Calculated properties

hybrid DFT (HSE06) predicts that Ag₆Cu₂F₃₂K₅Tb [P2] (remark: 4f levels left out) has a theoretical electronic band gap of 3.73 eV.
DFT (r2SCAN) gives MgMn₃Ni₄ [Im-3m] a theoretical electronic band gap of 0.00 eV.
DFT (r2SCAN) predicts that CuO₃Zr [P2₁/c] has a theoretical electronic band gap of 1.06 eV.
In experiments on O3ScY (phase not stated), the band gap is 5.8 eV (film, co-sputtered on Ge). hybrid DFT (HSE06) predicts that O₃ScY [R-3] has a theoretical electronic band gap of 6.21 eV.
hybrid DFT (HSE06) gives AlC₁₄Cr₃Mg₁₄O₄₈ [R3] a theoretical electronic band gap of 3.61 eV.
r2SCAN+rVV10 gives BiSe₆Si₂ [P-1] a theoretical electronic band gap of 1.45 eV.
r2SCAN+U+rVV10 gives Cl₆Fe₂Ni [C2/c] a theoretical electronic band gap of 2.63 eV.
hybrid DFT (HSE06) predicts that Fe₂Mg₅O₈ [P-3m1] has a theoretical electronic band gap of 2.93 eV.